Computed values

optB86b-vdW gives lead(II) oxide [Pmn21] a theoretical energy gap of 1.73 eV. As measured, PbO (phase not stated) has a band gap of 2.0 eV (indirect). r²SCAN gives Bi2Si2O7 [P-1] a magnetic moment per atom of 0.00 Bohr magnetons per atom.